compound, system, theory, remark, result
wurtzite aluminum nitride, "V_Al-H_i associate, charge -1, C1 but nearly Cs symmetry, local vibrational mode: the 3rd highest of 3, a bend or wag of H across its bond to N", r²SCAN, -, kinetic energy distribution (KED) fraction for the H atom in the defect 0.79; fraction of the mode's kinetic energy on one N atom 1.03 Å from the defect H atom 0.14; angle of the mode eigenvector to the crystallographic c axis at the defect's hydrogen atom 41 deg
"hydroxylated hexagonal La2O3(0001), with 10.0 OH per nm²", "etch step *La + *OH + HF(g) → *La-F + H2O(g) (HF turning OH into H2O), 1.20 nm² cell", rev-vdW-DF2//r²SCAN+rVV10, "not checked against measurements; a higher saddle may lie on the way; the saddle covers only a later part of the step; the saddle covers only part of the step; the surface has many forms, and lower ones may exist; the surface is metastable, as it has a lower form", E(TS) − E(adsorbed products) 0.09 eV